Calculated properties

scandium iron chloride ScFeCl₆ [R3, no. 146], 2D form, 1L / LDA / CBM depth below vacuum: 6.8 eV